{"formula": "Mg3Pt12Bi", "sg": "P4/mmm, tetragonal", "case": "neutral vacancy on the magnesium sublattice (V_Mg) (site 2 of 2), 32 atoms per supercell, pure elements as reference", "xc": "hybrid DFT (HSE06)", "remark": "doubtful: it includes the strain energy of another functional's geometry", "formation energy E_f [eV]": 3.78}
{"formula": "Ta3WS7Se", "sg": "Cm, monoclinic", "case": "nitrogen-on-sulfur substitution (N_S) (site 6 of 7), site fraction 1/21", "xc": "BEEF-vdW", "density of states within about 0.4 eV of the Fermi energy [states/eV per atom]": 0.490}
{"formula": "RbCoBiCl6", "sg": "P312, trigonal", "case": "(11-20) slab, 10.0 Å thin film", "xc": "DFT (PBEsol)", "total magnetic moment per atom [μ_B/atom]": 0.33}
{"formula": "LaSnSe", "sg": "P4/nmm", "case": "(100) surface, 8.4 Å film", "xc": "DFT-LDA", "remark": "doubtful: it includes the strain energy of another functional's geometry", "surface energy [J/m2]": 0.94}